Computed values

* ordered Hf0.5Ti0.5Pt5 (space group C2/m, no. 12): r2SCAN mean Hf-site bond distance (CN = 12) 2.791 angstrom